Calculated properties

At the DFT-HSE06 level, monoclinic ordered Hf₀.₅Ti₀.₅TaO₄ [P2/m, no. 10] (under 5 GPa pressure) shows a largest on-site spin moment of 0.905 μ_B.

At the DFT-r2SCAN level, tetragonal Fe₂NbZr₃ [P4/mmm, no. 123] (constrained to the Ti₃NbFe₂ lattice) shows a mean nearest-neighbour distance of 2.621 Å and an avg. 1NN shell distance (Zr site) of 2.582 Å.

According to DFT-r2SCAN, tetragonal TiY₄Sb₅ [I4/m, no. 87] has a ΔE_f of -1.15 eV atom⁻¹.

At the DFT-r2SCAN level, orthorhombic Ga₂PtLa [Cmmm, no. 65] ((010) in-plane biaxial strain of -3%) shows a N(E) within ~0.2 eV of E_F of 0.482 states/eV per atom, a ΔE vs. the undeformed cell of 24.95 meV atom⁻¹ and a mean in-plane stress σ_∥ (positive = tensile) of -6.331 GPa.